formula; space group; case; method; remark; sheet-normal dilatation [Å]
cubic iridium; Fm-3m; (111) cleavage through a layer of substitutional Rh on Ir sites, 3.91 Rh atoms/nm² (1 per 4 primitive in-plane cells), charge-neutral supercell, cleavage plane between atomic layers 2.22 Å apart, Rh in the crystal prior to cleavage; r²SCAN; estimated from the stress that remains; -0.02